Simulation summary

silicon nitride in P6₃/m, No. 176, β-Si₃N₄ prototype, sheared along [0001] on (112̄0), all other stresses zero
functional: RPBE
true shear stress τ at γ = 21%: 18.3 GPa
true shear stress τ at γ = 24.5%: 20.3 GPa
true shear stress τ at γ = 26.2%: 20.9 GPa
true shear stress τ at γ = 27.1%: 21.1 GPa
true shear stress τ at γ = 27.6%: 21.0 GPa

tantalum trialuminide in I4/mmm, No. 139, D022 structure, in shear on (010) along [100], other stresses relaxed
functional: RPBE
true shear stress τ at γ = 21%: 20.4 GPa
true shear stress τ at γ = 24.5%: 20.9 GPa
true shear stress τ at γ = 28%: 20.2 GPa